When intermetallic LiNbOsSn [F-43m] is calculated with PBEsol+DMFT, the largest lasting moment of a d shell in the paramagnet is 0.000 μB and the largest instantaneous moment of a d shell is 1.695 μB.
We ran r²SCAN on Sc substituting for Al (site 1 of 5) in Ga3Al5N7P [P3m1] (1 in 15) and found that its lattice constant a is 3.231 Å, its lattice constant c is 21.06 Å, its mean distance from the doped site to its 4 nearest neighbours is 2.092 Å and its change in volume per atom is 1.367 %.